Simulation summary

According to r2SCAN+U, Pb2NiPoO6 (C2/m) has a theoretical smallest direct gap of 0.87 eV. According to LDA, RuNb3Se6 (P6322) has a theoretical energy gap of 0.0 eV. According to r2SCAN, Ba8PdP (P-6m2) has an enthalpy of formation of -0.4 eV per atom. According to r2SCAN+rVV10, AgTe2I (C2) has a density ρ of 5.72 g/cm3, a decomposition energy (negative if stable) of 74 meV atom⁻¹ and a cohesive energy per atom of 2.48 eV per atom. At the r2SCAN level, barium vanadium trisulfide (P21/c) shows a density ρ of 3.94 g/cm3, a cohesive energy per atom of 4.65 eV per atom and a DOS at the Fermi level of 0.41 per eV per atom. Experimentally, BaVS3 (hexagonal, P63/mmc) has a density of 4.28 g/cm³ (X-ray diffraction). At the r2SCAN+U fit to orders, Monte Carlo level, BaSrVO4 (P4/nmm) (transition: Néel) shows a T_N from exchange constants fitted to spin-configuration energies of 85 K. According to r2SCAN, Hg6Ge3Se11 (P1) (no spin) has an enthalpy of formation of -0.2 eV per atom. According to r2SCAN+rVV10, Ni3C14Te6 (P-3) has an average volume per atom of 16 Å3/atom. According to r2SCAN+rVV10, CsBaPdS7 (Cm) has an average volume per atom of 27 Å3/atom. At the r2SCAN level, lithium tetrahydridogallate (C2221) shows an enthalpy of formation of -0.1 eV per atom. At the r2SCAN+U level, ZnCo4O5 (P-4m2) shows an average volume per atom of 12 Å3/atom. At the HSE06 level, Ba2Be2HfO6 (R-3m) shows a theoretical smallest direct gap of 6.33 eV, a density ρ of 6.41 g/cm3 and a decomposition energy (negative if stable) of 31 meV atom⁻¹. At the r2SCAN+rVV10 level, CsGaTe2 (C2/c) shows a density ρ of 4.87 g/cm3, a decomposition energy (negative if stable) of -63 meV atom⁻¹ and a cohesive energy per atom of 3.08 eV per atom. At the the learned potential PET-MAD, at its own relaxed structure and not DFT's level, ScZrSnF9 (P3m1) shows a V (MLIP-relaxed) of 19.65 Å3/atom, an energy of formation from structural optimisation using only a machine-learning force field of -3.657 eV per atom and a MLIP E_hull (MLIP-relaxed structure) of 66 meV atom⁻¹. At the r2SCAN level, Lu2HfRe5Al (C2/c) shows an enthalpy of formation of -0.4 eV per atom. At the r2SCAN level, Na3Cu2O4 (P21/c) shows a density ρ of 3.66 g/cm3, a decomposition energy (negative if stable) of -4 meV atom⁻¹ and a cohesive energy per atom of 3.71 eV per atom.